Compound & Space group & Theory & Bulk modulus [GPa] \\
\hline
ordered Hg$_{0.4}$Cd$_{0.6}$Se$_{0.2}$S$_{0.8}$ & Cm & r2SCAN+rVV10 & 61 \\
Sc$_3$AgS & Pnma & DFT (r2SCAN) & 82 \\
MnCoAl$_5$ & Cmcm & DFT (r2SCAN) & 116 \\
EuPd2Al3 & P6/mmm & DFT (r2SCAN) & 105 \\
Rb$_2$Zr$_3$Te$_6$ & C2/m & r2SCAN+rVV10 & 31 \\
CaCu$_2$O$_3$ & Pmmn & r2SCAN+rVV10 & 71 \\
Zr$_3$Ge$_2$ & P4/mbm & r2SCAN+rVV10 & 133 \\
ZnMo2O7 & P21 & DFT (r2SCAN) & 15 \\
LiPd$_2$Ag$_3$ & P4/mmm & DFT (r2SCAN) & 105 \\
BiSc$_6$Se$_5$ & C2/m & r2SCAN+rVV10 & 85 \\
TaPd12In3 & I4/mmm & DFT (r2SCAN) & 172 \\
YHf$_2$N$_3$ & C2/m & DFT (r2SCAN) & 241 \\
K$_2$HoWO$_4$(PO$_4$) & Ibca & DFT (r2SCAN) & 60 \\
Ba$_2$CdP$_2$ & Cmc2$_1$ & DFT (r2SCAN) & 41 \\
Ag$_2$AlBS$_4$ & I$\bar{4}$ & r2SCAN+rVV10 & 86 \\
Ti$_8$C$_5$ & R$\bar{3}$m & DFT (r2SCAN) & 180 \\